Al2Se3 (space group Cc), (010) surface, 10.0 Å film; PBEsol; electron affinity: 4.1 eV